When Se_N in YAl3N4 (No. 8) (alloy with ordered site occupancy, 2a crystallographic site with 4 adjacent aluminum atoms, 2.02 Å away on average) is calculated with HSE06, the distance from the Se atom to its nearest neighbour, Al (charge +1) is 2.42 Å and the displacement of the Se atom from the lattice site (charge +1) is 0.13 Å.